Simulation summary

Task: estimate the DFT-r2SCAN result for Pd_Pt (q = 0) in ScPtPd6 [P4/mmm, #123] (cell size N_atoms = 32).
Answer: mean outward shift of the defect site's first shell of neighbours 0.005 Å and largest shift of a host atom 0.008 Å

Task: estimate the DFT-r2SCAN result for a neutral Al-on-Sc antisite in Sc2AuAl3 [R-3m] (24-atom cell).
Answer: mean outward shift of the defect site's first shell of neighbours -0.003 Å and largest shift of a host atom 0.102 Å

Task: estimate the DFT-r2SCAN result for Ge_Sb (q = 0) in GeSb2Te4 [R-3m, #166] (cell size N_atoms = 28).
Answer: mean outward shift of the defect site's first shell of neighbours -0.110 Å and largest shift of a host atom 0.235 Å

Task: estimate the DFT-r2SCAN result for V_Zr (q = 0) in ZrIrIn5 [P4/mmm, #123] (cell size N_atoms = 28).
Answer: mean outward shift of the defect site's first shell of neighbours -0.032 Å and largest shift of a host atom 0.075 Å

Task: estimate the DFT-r2SCAN result for V_Mg (q = 0) in Mg3ZrIr4 [Im-3m, #229] (cell size N_atoms = 32).
Answer: mean outward shift of the defect site's first shell of neighbours -0.042 Å and largest shift of a host atom 0.071 Å

Task: estimate the DFT-r2SCAN result for V_O (q = 0) (site 4 of 4) in kaliochalcite (KH3Cu2S2O10) (cell size N_atoms = 36).
Answer: mean outward shift of the defect site's first shell of neighbours -0.317 Å and largest shift of a host atom 0.723 Å

Q: What does DFT-r2SCAN give for a neutral Ca vacancy in Ca2AgCu4As3 [P-4m2] (30-atom cell)?
A: The mean outward shift of the defect site's first shell of neighbours is -0.017 Å and the largest shift of a host atom is 0.060 Å.

Q: What does DFT-r2SCAN give for a neutral Si vacancy in SnGe6Si [Cm] (32-atom cell)?
A: The mean outward shift of the defect site's first shell of neighbours is -0.223 Å and the largest shift of a host atom is 0.340 Å.

Task: estimate the DFT-r2SCAN result for a neutral Si-on-Pd antisite in Ca2Pd2Si [Fdd2] (30-atom cell).
Answer: mean outward shift of the defect site's first shell of neighbours -0.018 Å and largest shift of a host atom 0.185 Å

Task: estimate the DFT-r2SCAN result for Pt_Cu (q = 0) in L13 Pt3Cu (cell size N_atoms = 32).
Answer: mean outward shift of the defect site's first shell of neighbours 0.029 Å and largest shift of a host atom 0.043 Å

Q: What does DFT-r2SCAN give for a neutral Al vacancy (next to 3 As and 1 Sb) in In5Al2As4Sb3 [Cm] (28-atom cell)?
A: The mean outward shift of the defect site's first shell of neighbours is -0.269 Å and the largest shift of a host atom is 0.665 Å.

Task: estimate the DFT-r2SCAN result for V_Al (q = 0) in Sr2MoAlO6 [Fm-3m, #225] (cell size N_atoms = 40).
Answer: mean outward shift of the defect site's first shell of neighbours 0.130 Å and largest shift of a host atom 0.130 Å

Task: estimate the DFT-r2SCAN result for V_In (q = 0) in InGaTe3 [P1, #1] (cell size N_atoms = 30).
Answer: mean outward shift of the defect site's first shell of neighbours -0.361 Å and largest shift of a host atom 0.905 Å

Q: What does DFT-r2SCAN give for V_Sb (q = 0) (site 1 of 3) in InAl5P3Sb3 [P3m1, #156] (cell size N_atoms = 48)?
A: The mean outward shift of the defect site's first shell of neighbours is -0.257 Å and the largest shift of a host atom is 0.518 Å.

Q: What does DFT-r2SCAN give for V_S (q = 0) in ordered PbS0.5Se0.5 [P4/mmm, #123] (cell size N_atoms = 32)?
A: The mean outward shift of the defect site's first shell of neighbours is -0.106 Å and the largest shift of a host atom is 0.379 Å.

Q: What does DFT-r2SCAN give for Al_Pd (q = 0) (next to 4 Pd and 8 Pt) in Pt4Pd3Al [I4/mmm, #139] (cell size N_atoms = 32)?
A: The mean outward shift of the defect site's first shell of neighbours is -0.032 Å and the largest shift of a host atom is 0.046 Å.

Task: estimate the DFT-r2SCAN result for V_Cu (q = 0) (site 2 of 3) in ZrCu9In2 [R-3m, #166] (cell size N_atoms = 36).
Answer: mean outward shift of the defect site's first shell of neighbours -0.124 Å and largest shift of a host atom 0.170 Å

Task: estimate the r2SCAN+D3(BJ) result for Vac_I (q = 0) in Mg2VI6 [P-31m, #162] (cell size N_atoms = 27).
Answer: mean outward shift of the defect site's first shell of neighbours 0.022 Å and largest shift of a host atom 0.126 Å

Q: What does DFT-r2SCAN give for a neutral O vacancy (site 3 of 4) in CsLiCd3O4 [Cm] (27-atom cell)?
A: The mean outward shift of the defect site's first shell of neighbours is -0.013 Å and the largest shift of a host atom is 0.486 Å.

Q: What does DFT-r2SCAN give for V_Hf (q = 0) in HfZr5N6 [P-6m2, #187] (cell size N_atoms = 48)?
A: The mean outward shift of the defect site's first shell of neighbours is 0.116 Å and the largest shift of a host atom is 0.117 Å.

Q: What does DFT-r2SCAN give for Sb_Zr (q = 0) (5-fold site) in Zr5Sb3 [P6_3/mcm, #193] (cell size N_atoms = 48)?
A: The mean outward shift of the defect site's first shell of neighbours is -0.026 Å and the largest shift of a host atom is 0.206 Å.

Task: estimate the DFT-PBEsol result for V_As (q = 0) in InAuAs2 [C2/m, #12] (cell size N_atoms = 36).
Answer: mean outward shift of the defect site's first shell of neighbours -0.107 Å and largest shift of a host atom 0.894 Å

Q: What does DFT-r2SCAN give for V_Hf (q = 0) (next to 6 C) in Hf2Ta2C3N [Pmmm, #47] (cell size N_atoms = 32)?
A: The mean outward shift of the defect site's first shell of neighbours is 0.017 Å and the largest shift of a host atom is 0.072 Å.

Task: estimate the DFT-r2SCAN result for Vac_Ti (q = 0) (site 2 of 2) in Ti2VMo5N4 [Pmm2, #25] (cell size N_atoms = 24).
Answer: mean outward shift of the defect site's first shell of neighbours -0.012 Å and largest shift of a host atom 0.134 Å